DFT results

Within DFT (r2SCAN), CrAlS3 (space group Pnma) is found to have a mean electron mass of 2.10 m_e. Rb3UPu2S6 (space group C2/m) was studied in r2SCAN+rVV10, where its mean electron mass equals 6.50 m_e. Within DFT (r2SCAN), Pt2MgCuO6 (space group Cmmm) is found to have a mean electron mass of 2.50 m_e. Na2PmYS4 (space group P2/m) was studied in DFT (r2SCAN), where its mean electron mass equals 0.60 m_e. V2SrBa2O8 (space group R3m) was studied in DFT (r2SCAN), where its mean electron mass equals 2.90 m_e. Within r2SCAN+U, Mn3TiSb2P6O24 (space group P1) is found to have a mean electron mass of 4.00 m_e. Np2LaRb3Te6 (space group C2/m) was studied in r2SCAN+rVV10, where its mean electron mass equals 0.56 m_e. Within r2SCAN+rVV10, C10H21NO7 (space group P21) is found to have a mean electron mass of 6.60 m_e. BiCaO3 (space group P21/c) was studied in DFT (r2SCAN), where its mean electron mass equals 0.62 m_e. Within DFT (r2SCAN), AuYBaS3 (space group Cmcm) is found to have a mean electron mass of 0.92 m_e. Within DFT (r2SCAN), Hf3La4O12 (space group P-1) is found to have a mean electron mass of 1.30 m_e. ordered Rb1.5Na0.5MgBr4 (space group P-3m1) was studied in r2SCAN+rVV10, where its mean electron mass equals 0.37 m_e. Within DFT (r2SCAN), Pb4FeSb6S14 (space group P21/c) is found to have a mean electron mass of 0.70 m_e. Cu2AgPS4 (space group I-42m) was studied in DFT (r2SCAN), where its mean electron mass equals 0.27 m_e. Within r2SCAN+U, ULi2Rb3Br9 (space group P-3m1) is found to have a mean electron mass of 7.40 m_e. Within r2SCAN+rVV10, C14H16N2O5S (space group P-1) is found to have a mean electron mass of 21.00 m_e. Within DFT (r2SCAN), Al3CuSe5 (space group P1) is found to have a mean electron mass of 0.21 m_e. Within r2SCAN+rVV10, GaPH2S4 (space group P1) is found to have a mean electron mass of 2.50 m_e. Within DFT (r2SCAN), HgAg2GeF8 (space group P2/m) is found to have a mean electron mass of 0.59 m_e. Within r2SCAN+rVV10, ZrGeTeSe3 (space group Cmc21) is found to have a mean electron mass of 0.42 m_e. MgRb4Br6 (space group R-3c) was studied in r2SCAN+rVV10, where its mean electron mass equals 0.37 m_e. V3SiS6 (space group P63/mcm) was studied in DFT (r2SCAN), where its mean electron mass equals 1.40 m_e. Within r2SCAN+rVV10, C4H10O6Zn (space group C2/c) is found to have a mean electron mass of 5.20 m_e. GeIrTe (space group P21/c) was studied in DFT (r2SCAN), where its mean electron mass equals 0.50 m_e. Within DFT (r2SCAN), CaMg2OsH8 (space group P-3m1) is found to have a mean electron mass of 0.80 m_e. ordered Cs0.5K1.5ZnH4 (space group P-3m1) was studied in DFT (r2SCAN), where its mean electron mass equals 0.87 m_e. Within r2SCAN+rVV10, SnFr2Cl6 (space group Fm-3m) is found to have a mean electron mass of 0.61 m_e. ordered Cs0.5K0.5BBr4 (space group P-3) was studied in r2SCAN+rVV10, where its mean electron mass equals 1.70 m_e. CsK2NbO4 (space group I-42m) was studied in DFT (r2SCAN), where its mean electron mass equals 0.59 m_e. Ni3Cs2Se4 (space group Fmmm) was studied in r2SCAN+rVV10, where its mean electron mass equals 1.20 m_e. Tl6O2Se (space group P31m) was studied in r2SCAN+rVV10, where its mean electron mass equals 0.36 m_e. CuGd2CsSeS3 (space group Cmcm) was studied in r2SCAN+rVV10, where its mean electron mass equals 0.67 m_e.